First-principles data

Si3C in C2/m, +1.5% biaxial strain in the (001) plane
functional: r²SCAN
computed energy band gap: 0.00 eV

Ti2WC2Si in P3m1
functional: HSE
computed energy band gap: 0.00 eV

AlAsBN in R3m, under biaxial strain of -1% in the (112̄0) plane
functional: LMBJ
computed energy band gap: 1.11 eV

C₅Nb₃W₂ in P6̄m2, lattice parameters set to W₂Mo₃C₅ values
functional: DFT-LDA
computed energy band gap: 0.00 eV

S₃Se₃Te₂Ti₄ in P3m1
functional: HSE
computed energy band gap: 0.00 eV

NbZn₃Zr₄ in P4/mmm
functional: HSE
computed energy band gap: 0.00 eV

Cs2CaH2F2 in I4/mmm
functional: PBE0+SOC
computed energy band gap: 5.27 eV

PSrY₂ in R3̄m
functional: HSE
computed energy band gap: 0.00 eV

CuAuZnGeS4 in I-4
functional: HISS
computed energy band gap: 2.19 eV

AlBaO₆SrTa in F4̄3m
functional: LMBJ
computed energy band gap: 4.90 eV

CsAgO2 in C2/c
functional: evGW0@r2SCAN
computed energy band gap: 3.89 eV

Ir₂MoTi₃ in Cmmm, under biaxial strain of +1% in the (001) plane
functional: r²SCAN
computed energy band gap: 0.00 eV

C₃NZr₄ in P4/mmm
functional: HSE
computed energy band gap: 0.00 eV

C₂Nb₂V in Immm
functional: HSE
computed energy band gap: 0.00 eV

CdZn3Te2Se2 in Pmm2
functional: HSE
computed energy band gap: 1.59 eV

GaSb (gallium antimonide), under biaxial strain of -3% in the (110) plane
functional: r2SCAN+D4
computed energy band gap: 0.35 eV
measured: unstrained GaSb (F-43m): band gap 0.73 eV (298 K)

InAl3N3As in Pm
functional: HSE
computed energy band gap: 0.00 eV

CuTlTe2 in I-42d
functional: r²SCAN
computed energy band gap: 0.00 eV
measured: CuTlTe2 (phase not stated): band gap 0.9 eV

AuI₄Li₂Na in I4̄2m
functional: DD-RSH-CAM
computed energy band gap: 4.76 eV

Cs2HfCl4Br2 in C2/m, +3% biaxial strain in the (100) plane, other dimensions held
functional: AM05
computed energy band gap: 3.69 eV

As₂GaInMg₄N₈ in Pm, lattice parameters set to Mg₄InGaSb₂N₈ values
functional: DD-RSH-CAM
computed energy band gap: 3.23 eV

Ge₂Ru₆Si in P6̄, lattice parameters set to Pd₆Ge₂Si values
functional: HSEsol
computed energy band gap: 0.00 eV

PtSSe₃Zr in P3m1, under biaxial strain of +1.5% in the (0001) plane
functional: HISS+SOC
computed energy band gap: 0.76 eV

MgO (magnesium oxide) in I4/m
functional: HSE
computed energy band gap: 4.94 eV
measured: MgO (Fm-3m): band gap 7.8 eV (direct)